First-principles data

When an O atom (bonded to 2 In and 1 Ga at 1.81 to 2.11 Å) in underdense amorphous InGaZnO4 of density 5.53 g/cm³ (undefected host, quenched structure no. 3) is calculated with HSE06 on r2SCAN geometries (remark: such values missed their lab check; a learned potential made the glass), the oxygen-17 quadrupolar coupling C_Q is 3.80 MHz.